PBEsol gives Ru3CN2 in Amm2 (on the lattice of Ta3CN2) a D(E) averaged from about 0.2 eV below to about 0.2 eV above EF of 0.733 states/eV per atom.
HSE06 gives VMo in Pm-3m, #221 a D(E) averaged from about 0.2 eV below to about 0.2 eV above EF of 0.550 states/eV per atom, a mean Fermi velocity ⟨vF⟩ of 7.980 10⁵ m/s, a Voigt–Reuss–Hill shear modulus of 44.00 GPa, a Hill-averaged Young's modulus of 124.7 GPa, an elastic stiffness coefficient c11 of 415.7 GPa and an elastic stiffness coefficient c12 of 169.2 GPa.
HISS predicts that TiCu2Ga in F-43m, #216 has a D(E) averaged from about 0.2 eV below to about 0.2 eV above EF of 0.397 states/eV per atom and a mean Fermi velocity ⟨vF⟩ of 5.024 10⁵ m/s.
PBEsol gives La3SnO in Pm-3m a D(E) averaged from about 0.2 eV below to about 0.2 eV above EF of 0.954 states/eV per atom, a Voigt–Reuss–Hill shear modulus of 39.54 GPa, a Hill-averaged Young's modulus of 101.4 GPa, an elastic stiffness coefficient c11 of 138.7 GPa, an elastic stiffness coefficient c12 of 47.39 GPa and an elastic stiffness coefficient c44 of 35.91 GPa.
optB88-vdW gives Zr2Ir3Al2 in R-3m, #166 (on the lattice of Zr2Ir3In2) a D(E) averaged from about 0.2 eV below to about 0.2 eV above EF of 0.359 states/eV per atom.
WC predicts that RhSn2 in I4/mcm (+1% biaxial strain in the (001) plane) has a D(E) averaged from about 0.2 eV below to about 0.2 eV above EF of 0.409 states/eV per atom.
PBEsol predicts that ScZrAl4 in F-43m, #216 (on the lattice of ScZrGa4) has a D(E) averaged from about 0.2 eV below to about 0.2 eV above EF of 0.382 states/eV per atom, an isotropically averaged Drude plasma energy of 2.708 eV and a direction-averaged ρλ of 25.61 10⁻¹⁶ Ω m².
LDA predicts that In4BiSb3 in I4mm, #107 has a D(E) averaged from about 0.2 eV below to about 0.2 eV above EF of 0.272 states/eV per atom.
r²SCAN gives Sc2PN in P4/mmm, #123 a D(E) averaged from about 0.2 eV below to about 0.2 eV above EF of 0.060 states/eV per atom.
MVS predicts that Cr2Mn3Al in P4/mmm (at 5 GPa) has a D(E) averaged from about 0.2 eV below to about 0.2 eV above EF of 0.692 states/eV per atom.
optB88-vdW predicts that LiAuTe in F-43m, #216 has a D(E) averaged from about 0.2 eV below to about 0.2 eV above EF of 0.032 states/eV per atom, a Voigt–Reuss–Hill shear modulus of 16.17 GPa, a Hill-averaged Young's modulus of 43.76 GPa, an elastic stiffness coefficient c11 of 61.18 GPa, an elastic stiffness coefficient c12 of 43.87 GPa and an elastic stiffness coefficient c44 of 24.55 GPa.
HSE06 predicts that RuPt2Al4 in R-3m, #166 (+2% uniaxial strain along [0001]) has a D(E) averaged from about 0.2 eV below to about 0.2 eV above EF of 0.203 states/eV per atom, an E(ε) − E(0) of 4.607 meV per atom and an axial stress under uniaxial loading (tensile positive) of 4.724 GPa.
HSEsol predicts that TiNbMoSi5 in P4/mmm, #123 (on the lattice of TiNbMoAl5) has a D(E) averaged from about 0.2 eV below to about 0.2 eV above EF of 0.837 states/eV per atom.
r2SCAN+SOC predicts that Sc3Au2Zn3 in P-62m, #189 has a D(E) averaged from about 0.2 eV below to about 0.2 eV above EF of 0.730 states/eV per atom.
optB88-vdW gives 1T-TiTe2 in P-3m1, #164 (+1.5% shear strain between [1-100] and [0001]) a D(E) averaged from about 0.2 eV below to about 0.2 eV above EF of 0.496 states/eV per atom, a mean Fermi velocity ⟨vF⟩ of 3.538 10⁵ m/s, an E(ε) − E(0) of 0.302 meV per atom and a shear stress component of 0.178 GPa.
AM05 gives C15 NbCr2 (+1.5% biaxial strain in the (001) plane) a D(E) averaged from about 0.2 eV below to about 0.2 eV above EF of 1.151 states/eV per atom, an E(ε) − E(0) of 4.529 meV per atom and an average in-plane stress (tensile positive) of 3.462 GPa.
PBEsol predicts that NaRhF6 in R-3 has a D(E) averaged from about 0.2 eV below to about 0.2 eV above EF of 0.770 states/eV per atom, a spin polarization P close to the Fermi level of -99.92 % and a maximum spin magnetic moment on a single atom of 1.018 μ_B.
LDA gives TaGa in Cmcm, #63 a D(E) averaged from about 0.2 eV below to about 0.2 eV above EF of 0.223 states/eV per atom and a mean Fermi velocity ⟨vF⟩ of 5.336 10⁵ m/s.
WC gives Ti3TaAl2N2 in P3m1, #156 a D(E) averaged from about 0.2 eV below to about 0.2 eV above EF of 0.438 states/eV per atom.
MS2 predicts that ZrVAu in P4/nmm, #129 (at 2.5 GPa) has a D(E) averaged from about 0.2 eV below to about 0.2 eV above EF of 0.994 states/eV per atom.
optB86b-vdW gives Ga3GeSe2 in Immm, #71 a D(E) averaged from about 0.2 eV below to about 0.2 eV above EF of 0.228 states/eV per atom.
HISS gives LaPdGe2Si in I4mm, #107 (-2% biaxial strain in the (100) plane) a D(E) averaged from about 0.2 eV below to about 0.2 eV above EF of 0.203 states/eV per atom and an average in-plane stress (tensile positive) of -4.409 GPa.
LDA gives ScTiP2 in R-3m, #166 (at 10 GPa) a D(E) averaged from about 0.2 eV below to about 0.2 eV above EF of 0.484 states/eV per atom and a mean Fermi velocity ⟨vF⟩ of 4.550 10⁵ m/s.
PBEsol gives BaSr4Ca in P4/mmm a D(E) averaged from about 0.2 eV below to about 0.2 eV above EF of 1.219 states/eV per atom, a Voigt–Reuss–Hill shear modulus of 5.99 GPa, a Hill-averaged Young's modulus of 15.44 GPa, an elastic stiffness coefficient c11 of 13.73 GPa, an elastic stiffness coefficient c12 of 11.94 GPa and an elastic stiffness coefficient c13 of 10.50 GPa.